DD-PBE0 on HSE06 geometries run on theta-Al2O3, pair made of silicon on the aluminum site and magnesium on the aluminum site (Si_{Al}–Mg_{Al}), charge +1, spin 1/2, on the Al site with 4 O at a mean 1.77 Å and the Al site with 6 O at a mean 1.93 Å, about C1 symmetry, nucleus: Al with 4 O at 1.73 to 1.83 Å, 1.83 Å from the atom with the most spin (remark: HSE06, which gave the structure, may spread the hole too far; the isotropic part lacks core polarization) finished: a_iso(²⁷Al) = -23.6 MHz, axial part b of the aluminum-27 hyperfine interaction (A∥ = A_iso + 2b) = 1.40 MHz
HSE06 run on wurtzite AlN (space group #186), selenium on the nitrogen site (Se_{N}), charge 0, spin 1/2, about Cs symmetry, nucleus: Al with 3 N at 1.88 to 1.89 Å, 1 Se at 2.36 Å and 2 Al at 2.62 to 2.64 Å, with the most spin (remark: the isotropic part lacks core polarization) finished: a_iso(²⁷Al) = 261 MHz, axial part b of the aluminum-27 hyperfine interaction (A∥ = A_iso + 2b) = 30.3 MHz